Computed values

Compound, Symmetry, Theory, Modulus of rigidity (G) [GPa], Elastic modulus [GPa]
HfSe, P4/nmm, r2SCAN+D4, 45, 113
TiNbV3Mo, R3m, DFT-PBEsol, 52, 143
Si20C3, Pm-3n, DFT-r2SCAN, 61, 151
Lu3CuO6, P-1, r2SCAN+U, 76, 197
Li2CdSi, P63/mmc, r2SCAN+rVV10, 35, 83
A-La2O3, -, DFT-r2SCAN, 43, 115
Cr3Tc2C4, R3m, DFT-r2SCAN, 216, 536
YIrH6, P3221, DFT-r2SCAN, 38, 95